formula  symmetry  system  theory  remark  result
Gd0.5Bi1.5Sn2O7  Fd-3m  random alloy  DFT-r2SCAN  The cell didn't keep the structure that is given, since the atoms of one kind of site moved 0.29 Å together, so its values are those of a distorted form  average Gd–O bond length 2.49 Å; average Bi–O bond length 2.57 Å
Lu<sub>2</sub>Ru<sub>0.25</sub>Ti<sub>1.75</sub>O<sub>7</sub>  Fd-3m  disordered solid solution  DFT-r2SCAN  The cell didn't keep the structure that is given, since the atoms of one kind of site moved 0.18 Å together, so its values are those of a distorted form  average Ru–O bond length 1.99 Å; average Ti–O bond length 1.95 Å
B0.967V0.033N  P63/mmc  random alloy  r2SCAN+rVV10  The cell didn't keep the structure that is given, since its atoms moved up to 1.1 Å from their sites, so its values are those of a distorted form  average B–N bond length 1.45 Å; average V–N bond length 1.86 Å
(Ba<sub>x</sub>Sr<sub>1−x</sub>)<sub>2</sub>ZnWO<sub>6</sub> (x = 0.25)  Fm-3m  disordered solid solution  DFT-r2SCAN  The cell didn't keep the structure that is given, since the atoms of one kind of site moved 0.25 Å together, so its values are those of a distorted form  average Ba–O bond length 2.86 Å; average Sr–O bond length 2.82 Å